First-principles data

## cubic LiH (space group Fm-3m), biaxial ε∥ = -1.2%, (111) plane
MACE-MPA-0 (machine-learned potential) results
strain energy: 0.867 meV per atom
mean in-plane stress σ∥ (positive = tensile): -1.516 GPa

## orthorhombic Ti2N2O (space group Cmc21)
SevenNet-l3i5 (machine-learned potential) results
volume: 16.8 Å^3/atom